DFT results

| formula | symmetry | system | functional | remark | isotropic component of the aluminum-27 hyperfine interaction [MHz] | b(²⁷Al) = (A∥ − A_iso)/2 [MHz] |
|---|---|---|---|---|---|---|
| aluminum nitride | - | Mo_{Al} defect, charge +2, spin 1/2, about Cs symmetry, nucleus: Al with 4 N at 1.85 to 1.95 Å, 3.17 Å from the atom with the most spin, mean of 2 alike | DD-PBE0 on HSE06 geometries | the isotropic part lacks core polarization | 16.3 | 1.60 |
| theta-Al2O3 | C2/m | vacancy of Al next to interstitial H, charge 0, spin 1, on the Al site with 4 O at a mean 1.77 Å, about C1 symmetry, nucleus: Al with 6 O at 1.81 to 1.97 Å, part of the defect, 3.53 Å from the atom with the most spin | HSE06 | the isotropic part lacks core polarization | -12.6 | 0.39 |